DFT results

* PbFeO3 (Pnma): r2SCAN+U magnetic moment 0.00 μB/atom
* mercury(I) oxide (Hg2O) (C2/c): r2SCAN+rVV10 shear modulus 10 GPa, Young's modulus 29 GPa